Calculated properties

With rev-vdW-DF2, we obtain for AlBN$_2$ (P$\bar{6}$m2, no. 187) a volume of 13.3 A^3/atom.